DFT results

[r2SCAN meta-GGA] amorphous In-Ga-Zn oxide (In:Ga:Zn = 1:3:2), In atom (neighbours O at 2.04, 2.11, 2.11, 2.18 and 2.20 Å; nearest metal Zn at 2.97 Å; 4.32 Å from the defect) at an O vacancy (charge +1; the missing O was bonded to 1 In, 1 Ga and 2 Zn; nearest metals Ga at 1.6 Å, Zn at 1.9 Å, Zn at 2.3 Å, In at 2.7 Å and Ga at 3.5 Å) (remark: a learned potential made the glass; this form is never the stable one in HSE06): s-orbital spin population in the atom's PAW sphere = 0.002 electrons, atomic p spin population (PAW sphere) = 0.002 electrons, net spin of d character in the atom's projector augmented-wave sphere = 0.001 electrons
[HISS] quartz (SiO₂) (#154), pair made of a Hf atom occupying a Si lattice site and an O vacancy, M_tot = 0 μ_B at q = 0, M_tot = 1 μ_B at q = -1 (remark: the same atoms are lower as another defect): mass-weighted lattice relaxation ΔQ between the 0 and -1 charge states = 2.30 amu^½ Å, ΔR_max between charge states 0 and -1 = 0.19 Å